First-principles data

Within transition-state theory on HSE06-D3(BJ)//r2SCAN+rVV10, the reaction O-H* + Si3H8 → O-SiH2(SiH3)* + SiH4 on amorphous SiO$_{2}$ with a methylated surface, used as a model of SiOCH, having 2.8 Si-CH$_{3}$ and 1.4 OH per square nanometer (1.45 nm² cell, gas at 10 Pa) (remark: r2SCAN+rVV10 missed its lab check on sticking probabilities; one patch of a glass that a learned potential made; the slab may have a lower form; with estimated vibrations) is found to have a log10(k/s⁻¹) from the adsorbed state at 250 °C of -4.7.
The reaction O-H* + Hf(MeCp)2Me(OMe) → O-Hf(MeCp)2(OMe)* + CH4 (Hf(MeCp)2Me(OMe) = methoxo(methyl)bis(methylcyclopentadienyl)hafnium) at a full inhibitor layer of acetylacetone (enol) (bound by Hacac + OH* → C5H7O2* + H2O; 3.3 per nm²) on a-HfO$_{2}$ with an OH site density of 6.7 sites/nm² (1.19 nm² cell, gas at 10 Pa) was studied in transition-state theory on optB88-vdW//r2SCAN+rVV10 (remark: not checked against measurements; a higher saddle may lie on the way; a spectator ligand has slipped on or left its metal; a surface atom is drawn up, over an unknown barrier; an unconfirmed saddle; one patch of a glass that a learned potential made; with estimated vibrations), where its log10(k/s⁻¹) from the adsorbed state at 250 °C equals -14.3.
Within transition-state theory on optB88-vdW//r2SCAN+rVV10, the reaction Ru(cymene)(chd) → Ru(cymene)* + chd* (Ru(cymene)(chd) = (1,3-cyclohexadiene)(p-cymene)ruthenium) at a full inhibitor layer of acetic acid (bound by AcOH → C2H3O2* + ½ H2; 7.6 per nm²) on clean Ru(0001) (1.57 nm² cell, gas at 10 Pa) (remark: not checked against measurements; a surface atom is drawn up, over an unknown barrier; from a constrained structure, not a true saddle; the inhibitors move aside, over an unknown barrier; with estimated vibrations) is found to have a log10(k/s⁻¹) from the adsorbed state at 250 °C of -50.9.
The reaction Mo(CO)6 → MoC6O6(NH2)* (in which the surface's Si-N bond parts, with what it took from the surface in brackets) at a full inhibitor layer of acetylacetone (enol) (bound by Hacac + NH2* → C5H7O2* + NH3; 3.4 per nm²), less one molecule per cell, on amorphous Si3N4 with 4.3 NH2 and 4.3 NH per nm² (1.16 nm² cell, gas at 10 Pa) was studied in transition-state theory on ωB97M-V//r2SCAN+rVV10 (remark: not checked against measurements; an unconfirmed saddle; its edge-sharing tetrahedra may be unusually reactive; one patch of a glass that a learned potential made; the slab has a lower form; with estimated vibrations), where its log10(k/s⁻¹) from the adsorbed state at 250 °C equals -5.8.
The reaction [C4H10O3P]* + Ru(chd)(CO)3 → [C4H10O3P]Ru(chd)(CO)2* + CO (Ru(chd)(CO)3 = tricarbonyl(1,3-cyclohexadiene)ruthenium) at a full inhibitor layer of butylphosphonic acid (bound by BuPO3H2 → PC4H10O3* + ½ H2; 5.6 per nm²), less one molecule per cell, on clean TiN(100) (1.78 nm² cell, gas at 10 Pa) was studied in transition-state theory on rev-vdW-DF2//r2SCAN+rVV10 (remark: not checked against measurements; from a constrained structure, not a true saddle; with estimated vibrations), where its log10(k/s⁻¹) from the adsorbed state at 250 °C equals -32.8.
Within transition-state theory on optB88-vdW//r2SCAN+rVV10, the reaction [C2H3O2]* + Hf(NEtMe)4 → NEtMe* + [C2H3O2]Hf(NEtMe)3* (Hf(NEtMe)4 = tetrakis(ethylmethylamido)hafnium) at a full inhibitor layer of acetic acid (bound by AcOH → C2H3O2* + ½ H2; 7.4 per nm²), less one molecule per cell, on bare W(110) (1.48 nm² cell, gas at 10 Pa) (remark: not checked against measurements; from a constrained structure, not a true saddle; with estimated vibrations) is found to have a log10(k/s⁻¹) from the adsorbed state at 250 °C of -32.2.
The reaction [C5H7O2]* + Ru(tmm)(CO)3 → [C5H7O2]Ru(tmm)(CO)2* + CO (Ru(tmm)(CO)3 = tricarbonyl(trimethylenemethane)ruthenium) at a full inhibitor layer of acetylacetone (enol) (bound by Hacac + OH* → C5H7O2* + H2O; 3.1 per nm²), less one molecule per cell, on a-Ta$_{2}$O$_{5}$ with an OH site density of 4.7 sites/nm² (1.27 nm² cell, gas at 10 Pa) was studied in transition-state theory on optB88-vdW//r2SCAN+rVV10 (remark: not checked against measurements; one patch of a glass that a learned potential made; the slab has a lower form; with estimated vibrations), where its log10(k/s⁻¹) from the adsorbed state at 250 °C equals -2.8.
The reaction O-H* + Mo(NMe2)4 → O-Mo(NMe2)3* + HNMe2 (Mo(NMe2)4 = tetrakis(dimethylamido)molybdenum) at a full inhibitor layer of aniline (bound by aniline + OH* → C6H6N* + H2O; 4.5 per nm²) on amorphous Al2O3 with 7.2 OH per nm² (1.11 nm² cell, gas at 10 Pa) was studied in transition-state theory on HSE06-D3(BJ)//r2SCAN+rVV10 (remark: not checked against measurements; from a constrained structure, not a true saddle; its electronic state is in doubt; one patch of a glass that a learned potential made; other bonds change too; the slab has a lower form; with estimated vibrations), where its log10(k/s⁻¹) from the adsorbed state at 250 °C equals -99.3.
Within transition-state theory on rev-vdW-DF2//r2SCAN+rVV10, the reaction Ru(EtCp)2 → Ru(EtCp)* + EtCp* (Ru(EtCp)2 = bis(ethylcyclopentadienyl)ruthenium) at a full inhibitor layer of methanesulfonic acid (bound by MeSO3H → CH3SO3* + ½ H2; 5.4 per nm²), less one molecule per cell, on clean Cu(111) (1.48 nm² cell, gas at 10 Pa) (remark: not checked against measurements; a surface atom is drawn up, over an unknown barrier; from a constrained structure, not a true saddle; the inhibitors move aside, over an unknown barrier; the reference layer relaxed to a lower form; with estimated vibrations) is found to have a log10(k/s⁻¹) from the adsorbed state at 250 °C of -11.8.
The reaction O-H* + Ru(tmm)(CO)3 → O-Ru(CO)3(tmm·H)* (Ru(tmm)(CO)3 = tricarbonyl(trimethylenemethane)ruthenium) at a full inhibitor layer of (dimethylamino)trimethylsilane (bound by SiMe3(NMe2) + H* → SiC3H9* + C2H7N; 3.0 per nm²) on hydroxylated ($\bar{1}$11) surface of monoclinic ZrO$_{2}$, with 4.5 bridging OH groups per nm² (1.33 nm² cell, gas at 10 Pa) was studied in transition-state theory on HSE06-D3(BJ)//r2SCAN+rVV10 (remark: not checked against measurements; from a constrained structure, not a true saddle; with estimated vibrations), where its log10(k/s⁻¹) from the adsorbed state at 250 °C equals -27.9.
The reaction Hf(NMe2)4 → C8H23HfN4* + H* (by C-H scission; Hf(NMe2)4 = tetrakis(dimethylamido)hafnium) on disordered RuO2 layer on Ru(0001), with 3.8 OH per nm² (a model of ruthenium's native oxide) (1.57 nm² cell, gas at 10 Pa) was studied in transition-state theory on rev-vdW-DF2//r2SCAN+rVV10 (remark: this method missed its lab check on sticking probabilities; a structure isn't fully relaxed; includes a change of the surface's moments; includes a rearrangement of the surface; its electronic state is in doubt; one patch of a glass that a learned potential made; with estimated vibrations), where its log10(k/s⁻¹) from the adsorbed state at 250 °C equals 4.8.
Within transition-state theory on rev-vdW-DF2//r2SCAN+rVV10, the reaction Mo(PhEt)2 → Mo(PhEt)* + PhEt* (Mo(PhEt)2 = bis(ethylbenzene)molybdenum) on clean Mo(110) (1.12 nm² cell, gas at 10 Pa) (remark: this method missed its lab check on sticking probabilities; a higher saddle may lie on the way; crowded by its periodic images; the adsorbed molecule has a nearly broken bond; the saddle may be that of another motion; with estimated vibrations) is found to have a log10(k/s⁻¹) from the adsorbed state at 250 °C of 7.9.